Computed values

With r2SCAN on HSE06 geometries, we obtain for La incorporated on the Hf sublattice in hafnium zirconate (HfZrO4) (#7) (polar orthorhombic phase, Hf and Zr in alternate (001) planes, charge +2, spin 3/2, about C1 symmetry, nucleus: Zr with 7 O at 2.03 to 2.28 Å, 7.65 Å from the atom with the most spin) (remark: a lower, rearranged state exists; the defect's images may have set the spin's place; the isotropic part lacks core polarization; in a test radical the isotropic part was over 25% off the all-electron value) a ⁹¹Zr anisotropic hyperfine coupling constant b (A∥ = a + 2b) of -1.91 MHz.